1. Mn4GaC (I422): HSE06 (remark: not the ground state; doubtful; without LO-TO splitting) maximum zone-center phonon frequency (no LO-TO splitting) 567 1/cm
2. Be3SeTe4Zn2 (R3m): r2SCAN (remark: without LO-TO splitting) maximum zone-center phonon frequency (no LO-TO splitting) 518 1/cm
3. As2CaMn2 (P-3m1), under biaxial strain of +3% in the (0001) plane, other dimensions fixed: MS2 (remark: not the ground state) DOS near EF (about ±0.2 eV) 0.303 states/eV per atom, spin polarization near the Fermi level -52.93 %, maximum site-projected spin moment 4.350 μB
4. AlBN2 (P-4m2): LAK atomic volume 8.1 Å3/atom
5. CsS2Y (R-3m): r2SCAN E_f -2.18 eV/atom
6. MgS3Te3Zn5 (P3m1): vdW-DF3-opt1 atomic volume 24.2 Å3/atom
7. BiHMgSr (P4/nmm): HSE06 atomic volume 24.1 Å3/atom
8. MgPbSnTe3 (Imm2): r2SCAN hole effective mass mh* harmonically averaged over directions 0.138 m₀